BaMg3Te4 in I-42m by DFT (r2SCAN) -> magnetic moment 0.0 μB per atom
ZrFeF6 in Fm-3m by hybrid DFT (HSE06) -> calculated band gap 3.3 eV
Pb4AuK3 in Pmmn by r2SCAN+rVV10 -> heat of formation -0.3 eV atom⁻¹
AlRbSb2 in Pna2_1 by r2SCAN+rVV10 -> calculated band gap 1.2 eV
BaMnIn2O5 in I4/mcm by DFT (r2SCAN) -> highest magnetic moment on any atom 3.72 μ_B, magnetization 0.00 T, energetic preference for ferromagnetism over the lowest-lying alternative ordering -37 meV per magnetic atom
Gd2RbF7 in C2/m by DFT-PBE -> density ρ 6.00 g/cc, energy above the convex hull of competing phases 81 meV atom⁻¹, atomization energy per atom 5.37 eV atom⁻¹
Ba3CdN in P63/mmc, element: F by DFT (r2SCAN) -> calculated energy gap Eg of the fluorine-filled host 0.00 eV
tetragonal CrRbF3 perovskite by DFT (r2SCAN) -> heat of formation -2.9 eV atom⁻¹
Be3MgO4 in Pmn2_1 by DFT (r2SCAN) -> average volume per atom 8 A^3/atom
LaGeRuO6 in P-31m by DFT (r2SCAN) -> density ρ 5.80 g/cc, energy above the convex hull of competing phases -8 meV atom⁻¹, atomization energy per atom 5.59 eV atom⁻¹
Be3CaO4 in Ama2 by DFT (r2SCAN) -> heat of formation -3.0 eV atom⁻¹
ordered CaMg1.5Cd0.5N2 in P3m1 by r2SCAN+rVV10 -> average volume per atom 14 A^3/atom
PbTlCsO4 in P2/m by AFQMC on cohesion (against r2SCAN+rVV10) -> auxiliary-field quantum Monte Carlo correction to the cohesive energy -0.02 eV atom⁻¹
GaMnNi2 in I4/mmm by DFT (r2SCAN) -> density ρ 8.38 g/cc, energy above the convex hull of competing phases -39 meV atom⁻¹, atomization energy per atom 4.23 eV atom⁻¹, N(EF) 0.35 per eV per atom [experiment: GaMnNi2 (L21, Fm-3m): density = 8.09 g/cm³ (powder, X-ray density from cell 5.835 A, X-ray diffraction)]
Ga2Au2Sr in I4/mmm by DFT (r2SCAN) -> heat of formation -0.6 eV atom⁻¹
Ni2MgH3 in I4/mmm by DFT (r2SCAN) -> magnetic moment 0.0 μB per atom
AgAuCl4 (silver tetrachloroaurate) in P4/mbm by rev-vdW-DF2 -> calculated band gap 0.7 eV
Sn2Fe6ScGe2 in R-3m by DFT (r2SCAN) -> average volume per atom 15 A^3/atom
CuNaO in I4/mmm by hybrid DFT (HSE06) -> calculated direct band gap 2.76 eV, density ρ 3.71 g/cc, energy above the convex hull of competing phases -84 meV atom⁻¹
Ba2SiS4 (barium orthothiosilicate) in P2_1/m by DFT-PBE -> calculated direct band gap 3.19 eV
Ag6Cr2O9 in R-3 by DFT (r2SCAN) -> calculated band gap 0.9 eV
monoclinic Bi2Rh by DFT (r2SCAN) -> density ρ 11.63 g/cc, energy above the convex hull of competing phases -39 meV atom⁻¹, atomization energy per atom 3.56 eV atom⁻¹, N(EF) 0.17 per eV per atom [experiment: density = 11.79 g/cm³ (arsenopyrite, 298 K)]
NbSm2N3 in P-3m1 by DFT-PBE -> modulus of rigidity (G) 121 GPa, elastic modulus 300 GPa
Pd2SrO4 in I4_1/a by DFT (r2SCAN) -> highest magnetic moment on any atom 0.47 μ_B, magnetization 0.25 T, Fermi-level spin polarization magnitude 84 %, energetic preference for ferromagnetism over the lowest-lying alternative ordering 31 meV per magnetic atom